Computed values

| Crystal | Space group | System | Functional | Remark | Electron band mass [m0] |
|---|---|---|---|---|---|
| PbSiS4 | No. 82 | at 1.5 GPa | GGA-PBEsol | - | 0.42 |
| Ge5Si7 | No. 25 | - | r²SCAN | doubtful | 0.27 |
| BaSrPt2O6 | P-6m2 | - | r²SCAN | - | 0.94 |
| AlGaIn4N6 | No. 156 | -1% uniaxial strain along [11-20] | GGA-PBE | - | 0.07 |
| Sb2SSeI2 | No. 11 | -2.4% uniaxial strain along [001] | PBE+D3(BJ) | doubtful | 0.34 |
| K4P3I3 | No. 8 | - | rev-vdW-DF2 | - | 1.03 |
| NbAlBa2O6 | No. 225 | - | AM05 | doubtful | 0.94 |
| InGe2SbS5 | - | 2D slab, +1.2% biaxial strain in its plane | GGA-PBE | - | 0.23 |
| Mo2W2S7Se | No. 156 | - | PBE+D3(BJ) | doubtful | 0.69 |
| AlMgSe2I | No. 10 | - | GGA-PBE | - | 0.17 |
| CuAlBr4 | Cmmm | - | PBE+D4+U | - | 0.28 |
| TiZr3O8 | No. 21 | - | GGA-PBEsol | - | 0.79 |
| InGa5P3As3 | Cm | -2.25% biaxial strain in the (001) plane | r²SCAN | - | 0.14 |
| SnGe3S4 | No. 6 | - | DFT-LDA | doubtful | 0.24 |
| Zr3HfS8 | No. 1 | - | r²SCAN | - | 0.68 |
| AlIn3N4 | No. 6 | +2% uniaxial strain along [100], other dimensions held | mBJ | - | 0.16 |
| CsCNS | No. 62 | +0.5% biaxial strain in the (001) plane | GGA-PBEsol | - | 0.88 |
| Al4AsSb3 | No. 38 | - | GGA-PBEsol | - | 0.11 |
| La2S2Te | No. 139 | at 6 GPa | GGA-PBE | doubtful | 0.46 |
| NaSb | No. 14 | -0.8% biaxial strain in the (100) plane | r²SCAN | - | 0.29 |
| In3Y2N5 | No. 71 | - | r²SCAN | - | 0.10 |
| AlCoO3 | No. 148 | at 3 GPa | AM05 | - | 1.68 |
| TiHfPb2O6 | No. 225 | -1.2% uniaxial strain along [110] | mBJ | - | 1.10 |
| LaScO3 | P3m1 | - | SCAN | - | 1.00 |